Crystal & Symmetry & System & Method & Remark & Result & lab value \\
\hline
HfVTiO6 & P3m1 & at 5 GPa & DFT-LDA & - & cell volume per atom 9.1 Å3/atom & - \\
orthorhombic CrPO2S2 & Cmmm & - & DFT-LDA & - & density of states N(E) averaged over approximately EF ± 0.2 eV 0.382 states/eV per atom; DOS spin polarization near EF 45.79 %; max. atomic spin moment ms 2.899 μ_B & - \\
cubic TaPb2FeSe6 & Fm-3m & - & DFT (PBE) & - & ΔEf -0.18 eV per atom & - \\
rhombohedral Si5CGe4 & R3m & -2% strain applied along the [0001] axis & MACE-MPA-0 (machine-learned potential) & - & strain-induced change in total energy 3.126 meV per atom; σ (uniaxial, tension positive) -2.567 GPa & - \\
tetragonal AlZrC2 & P4/mmm & - & PET-OMat-S (machine-learned potential) & - & cell volume per atom 11.7 Å3/atom & - \\
SiBr4 & P21/c & - & r2SCAN+D3(BJ) & - & shortest Si nearest-neighbour distance 2.192 angstrom; maximum first-shell bond length around silicon 2.196 angstrom & - \\
rhombohedral FeAlBi2O6 & R3 & +3% strain applied along the [0001] axis & HSEsol & not the ground state & computed energy gap 3.21 eV & - \\
trigonal GeSi5C5Sn & P3m1 & -1.2% isotropic strain within the (0001) plane & rev-vdW-DF2 & - & density of states N(E) averaged over approximately EF ± 0.4 eV 0.149 states/eV per atom; strain-induced change in total energy 5.440 meV per atom; half-trace of the in-plane stress tensor (compression negative) -5.626 GPa & - \\
rhombohedral C & R-3m & -1% isotropic strain within the (0001) plane & DFT-LDA & - & strain-induced change in total energy 7.323 meV per atom; half-trace of the in-plane stress tensor (compression negative) -13.32 GPa & - \\
trigonal ordered W0.75Mo0.25S1.75Se0.25 & P3m1 & - & GFN1-xTB (tight binding) & - & computed smallest valence-to-conduction band gap at the same k-point 1.308 eV & - \\
tetragonal ordered In0.5Al0.5P & P-4m2 & - & GFN1-xTB (tight binding) & - & cell volume per atom 23.8 Å3/atom & - \\
trigonal ordered Ga0.5Al0.5As0.5Sb0.5 & P3m1 & +1.6% strain applied along the [0001] axis & r2SCAN meta-GGA & - & strain-induced change in total energy 2.614 meV per atom; σ (uniaxial, tension positive) 2.028 GPa & - \\
monoclinic NiCu2F5 & C2/c & - & PBE+U & - & cell volume per atom 12.1 Å3/atom & - \\
rhombohedral LuY3O6 & R3 & biaxially strained by +3.6% in the (0001) plane, cell otherwise fixed & DFT (PBEsol) & - & directionally averaged hole effective mass (harmonic mean) 1.295 m₀ & - \\
rhombohedral ZnNiLa2S6 & R-3 & under an applied pressure of 4 GPa & r2SCAN meta-GGA & - & electronic density of states at the Fermi level N(EF) 0.368 states/eV per atom & - \\
zinc blende ZnS & - & +1.5% strain applied along the [111] axis & DFT (PBE) & - & computed energy gap 2.14 eV & unstrained ZnS (zincblende, F-43m): band gap = 3.68 eV (300 K) \\
diamond-cubic Ge & Fd-3m & - & rev-vdW-DF2 & - & incompressibility 60 GPa & bulk modulus = 76.8 GPa \\
OsRu3P8 & C2/m & - & PET-OMat-S (machine-learned potential) & - & cell volume per atom 14.8 Å3/atom & - \\
orthorhombic Li2PNO2 & Cmc2_1 & biaxially strained by +3% in the (010) plane, cell otherwise fixed & r2SCAN meta-GGA & without LO-TO splitting & top zone-centre optical mode 1076 cm^-1 & - \\
Ni4N & Pm-3m & - & vdW-DF-C09 & - & magnetization M 0.26 μB/atom & - \\
monoclinic ordered Hf0.5Ti0.5NbO4 & Pm & under an applied pressure of 2 GPa & DFT (PBEsol) & - & density of states N(E) averaged over approximately EF ± 0.4 eV 0.450 states/eV per atom & - \\
orthorhombic MnCu3 & Pmmm & -3% isotropic strain within the (001) plane & DFT (PBEsol) & - & magnetization M 0.00 μB/atom & - \\
orthorhombic AlIn2PAs2 & Imm2 & +1.5% [010]/[001] shear strain & HSE06@PBE & - & computed energy gap 1.25 eV & - \\
orthorhombic HfSiO4 & Cmmm & - & GW (G0W0 from PBE) & - & computed energy gap 3.75 eV & HfSiO4 (amorphous): band gap = 6.0 eV \\
trigonal ordered W0.5Mo0.5SSe & P3m1 & +2% isotropic strain within the (0001) plane & CHGNet 0.3.0+D3(BJ) (machine-learned potential) & - & cell volume per atom 19.1 Å3/atom & - \\
orthorhombic Al6PAs3Sb2 & Pmm2 & - & PET-MAD-S 1.6+D3(BJ) (machine-learned potential) & - & Voigt–Reuss–Hill shear modulus 37.12 GPa; E_VRH 93.59 GPa; Hill-averaged Poisson ratio 0.261; HV (empirical estimate) 5.605 GPa; polycrystalline longitudinal sound velocity 5.507 km/s; polycrystalline transverse sound velocity 3.132 km/s & - \\
trigonal GaBNP & P3m1 & under an applied pressure of 6 GPa & vdW-DF-C09 & - & cell volume per atom 12.0 Å3/atom & - \\
Ge3C & Cm & - & PET-OMat-S (machine-learned potential) & - & ΔEf 0.45 eV per atom & - \\
monoclinic RuSrO3 & C2/m & biaxially strained by +2% in the (100) plane, cell otherwise fixed & DFT (PBE) & - & density of states N(E) averaged over approximately EF ± 0.4 eV 0.622 states/eV per atom; strain-induced change in total energy 6.820 meV per atom; half-trace of the in-plane stress tensor (compression negative) 4.258 GPa & - \\
orthorhombic Ni2Pd3CoFe2 & Pmmm & biaxially strained by +3% in the (100) plane, cell otherwise fixed & DFT-LDA & - & mean nearest-neighbour distance 2.541 angstrom; shortest Pd nearest-neighbour distance 2.541 angstrom; maximum first-shell bond length around palladium 2.705 angstrom & - \\
face-centered cubic Pd & - & - & DFT (PBE) & - & incompressibility 166 GPa & bulk modulus = 180.8 GPa (300 K) \\
wurtzite GaN & - & +1.6% isotropic strain within the (11-20) plane & GFN1-xTB (tight binding) & - & strain-induced change in total energy 4.035 meV per atom; half-trace of the in-plane stress tensor (compression negative) 3.056 GPa & - \\